Computed values

Crystal & Space group & System & Method & Remark & Result \\
\hline
amorphous InGaZnO_x (In/Ga/Zn molar ratio 5/1/3) & - & Zn atom (bonded to 4 O; 3.49 Å from the defect) at an O vacancy holding one H (charge +1; as H on metal; the missing O was bonded to 1 In, 1 Ga and 1 Zn; nearest metals Ga at 1.7 Å, Zn at 1.8 Å, In at 2.3 Å, Zn at 3.4 Å and In at 3.5 Å) & LAK on r2SCAN geometries & such values missed their lab check; a learned potential made the glass & ⁶⁷Zn quadrupole coupling C_Q (eQV_zz/h) -22.9 MHz \\
hydroxylated (101) face of α-cristobalite SiO2 with 4.9 OH nm⁻² present as single silanols & - & band of the antisymmetric Si-O stretch of O bonded to two Si (mixed with the rock of CH3 bonded to N; one mode per cell) at the reacting site after the step O-SiMe3* + SiH(NMe2)3 → O-SiH(NMe2)2* + SiMe3(NMe2) (earlier: SiMe3(NMe2) binds at O-H and loses NMe2 as HNMe2), 1.6 nm² cell & DFT (PBEsol) & not checked against measurements; the product may have lower forms & IR intensity per cell with the field normal to the surface 180 km/mol \\
3C-SiC & F-43m & F on C's site, charge +2, 1 unpaired electron, no free-carrier scattering & PBEsol (partly with r2SCAN force constants) + T-matrix and Boltzmann transport & the same calculation in r2SCAN missed its lab check on dopants that give free carriers; the defect's scattering is probably a little low; leaves out scattering by the defect's spin or reorientation; may not be converged in the phonon mesh; rough, as it's largely extrapolated to long waves; from a small supercell, whose images affect the defect strongly; rough, as an atom is too loosely held to be harmonic & kL (300 K, defect conc. 1e21 cm⁻³) 55.5 W/(m K) \\
reaction Al(acac)(CH3)* → Al(CH3)* + acac* on Al/Cu-terminated θ-CuAl2(101) & - & acac: acetylacetonate & rev-vdW-DF2 & a much lower path may exist; DFT didn't follow the whole path & length of the breaking Al-O bond in the transition state 2.53 Å; magnitude of the TS imaginary frequency with the slab atoms held fixed 134 cm-1; net charge on the adsorbate at the saddle point (Bader partitioning) -0.51 e; ZPE correction to the forward barrier -0.04 eV \\
BCl3 adsorbed on bare Si(111), with adatoms and rest atoms (2×2) & - & coverage 0.65 per nm², reacted: split into BCl2 (on Si) and Cl (on Si), 1 B-Cl bond opened & HSE06-D3//r2SCAN+rVV10 & the same calculation in r2SCAN+rVV10 missed its lab check; other products may be lower & reactive chemisorption energy, gas-phase reference (negative = exothermic) -2.14 eV \\
fluorinated m-HfO2(001) (7.6 bridging F nm⁻²) & - & recoil ejection of F from the surface, kick 50° from the outward normal at a random open azimuth to the F atom, which has 2 F-Hf bonds to the surface and is outermost, 1.06 nm² cell at 0 K & r2SCAN molecular dynamics & not checked against measurements; a weaker kick sends it skimming sideways, and might free it in the end & threshold recoil energy 13.6 eV; ratio of threshold recoil energy to frozen-atom removal energy 1.85 \\
breaking of the silicon-silicon bond in SiF3-SiH2OH (a molecular model of silicon) by the F⁻ ion in water & - & 3 further explicit waters, etchant at 1 mol/L, associative path & r2SCAN-D4/SMD//B3LYP-D4 & this method missed its lab check; the change with temperature is unreliable & common logarithm of the transition-state theory (TST) rate per bond per second in 1 molar etchant at 80 °C -0.3 \\
an O vacancy near the interface of amorphous Al2O3 on bixbyite In2O3(001) & - & 3.0 Å into the amorphous Al2O3 from interface 1, at a site bonded to 3 Al & TASK & one site in one model; shallow levels aren't counted; a lower structure may be missing & charge state stable throughout the bixbyite In2O3 bandgap 2 e \\
clean GaN(0001) 2x2, Ga adatom model & - & neutral S atom on N's site, 1.05 nm² cell & r2SCAN+rVV10 & the polar slab has an unscreened field & q_Bader(S), second atomic layer -1.01 e; net Bader charge of the sulfur atom in the fourth atomic layer -1.08 e; Bader atomic charge of S in layer 6 -1.06 e \\
the second transition state in the aqueous cleavage of the Si-Ge bond of Si(GeH3)3-GeH3 (a cluster model of SiGe) by HF2⁻ with NH4⁺ & - & 3 further explicit waters, etchant at 1 mol/L, its parts already together, direct path with no adduct; at this point: H transfer & B3LYP-D4/C-PCM & - & Si–Ge distance to the leaving group 3.969 Å; magnitude of the imaginary frequency ν‡ 1156 cm-1 \\
amorphous In-Ga oxide (In:Ga = 1:2) & - & O atom (bonded to 1 In and 2 Ga at 1.85 to 2.17 Å), defect-free, quenched sample 4 & LAK on r2SCAN geometries & such values missed their lab check; a learned potential made the glass & ¹⁷O quadrupole coupling C_Q (eQV_zz/h) 4.81 MHz \\
reaction CoCp(CO)2* → Co(cyclo[CCHCHCHCH])(CO)2* + H* on Co/Si-terminated CoSi(100) precovered with 2.6 N(CH3)2 per nm² & - & 1.56 nm² cell & harmonic transition-state theory on optB88-vdW//rev-vdW-DF2 & the same calculation in rev-vdW-DF2 missed its lab check on clean surfaces' barriers; may be too fast, as any rise to the separated fragments isn't counted & decadic logarithm of the reactive sticking coefficient at 300 °C in the absence of blocking by the layer 0.0 \\
lone Ru adatom on 3% biaxially compressed Pt(111) & - & - & r2SCAN+rVV10 & - & shortest adatom–Pt bond length at the global-minimum site 2.49 Å; vertical distance above the outermost atom of the clean surface, at the minimum-energy site 1.94 Å; q_Bader at the most stable adsorption site 0.57 e; size of the adatom's Hirshfeld spin moment at its lowest-energy binding site 2.90 μB; energy cost of moving from the fcc to the hcp hollow 0.063 eV \\
H-passivated Ge(100)-2×1 surface made up of H–Ge–Ge–H dimers & - & band of the symmetric C-H stretch of CH3 bonded to C (one mode per cell) at the reacting site after the step Ge-H* + Hf(NEtMe)4 → Ge-NEtMe* + HfH(NEtMe)3, 1.3 nm² cell & r2SCAN+rVV10 & the product may have lower forms & average interatomic distance in the bonds that stretch 1.093 Å; Cartesian force constant of the bonded pair projected onto the bond axis 29.9 eV/Å² \\
amorphous In-Zn oxide (In:Zn = 5:1) & - & O atom (bonded to 4 In; 3.00 Å from the defect) at interstitial H (charge -1; as a hydroxyl; nearest metals Zn at 2.5 Å, Zn at 2.7 Å, In at 2.8 Å, In at 2.8 Å and In at 2.9 Å) & LAK on r2SCAN geometries & such values missed their lab check; a learned potential made the glass; it may ionize in a larger cell; metals trap two of the electrons, and in HSE06 such forms are almost never as stable as charge +1; the sign means little, as η is near 1 & ¹⁷O quadrupole coupling C_Q (eQV_zz/h) 1.91 MHz \\
In-Ga-O in the amorphous phase (In:Ga at. ratio 1:5) & - & Ga atom (neighbours O at 1.87, 1.87 and 1.89 Å; nearest metal In at 2.95 Å; 1.66 Å from the defect) with the most spin in its sphere at an O vacancy holding one H (charge 0; as H on metal; the missing O was bonded to 1 In and 2 Ga; nearest metals Ga at 1.7 Å, In at 1.9 Å, Ga at 2.3 Å, Ga at 3.3 Å and In at 3.4 Å) & LAK on r2SCAN geometries & not checked against measurements; a learned potential made the glass; the isotropic part lacks core polarization; this form is never the stable one in HSE06 & ⁶⁹Ga isotropic HFC constant 3124 MHz; smallest-magnitude principal value of the ⁶⁹Ga hyperfine tensor 3047 MHz; intermediate-magnitude ⁶⁹Ga A-tensor principal component 3048 MHz; principal value of A(⁶⁹Ga) with the largest magnitude 3276 MHz \\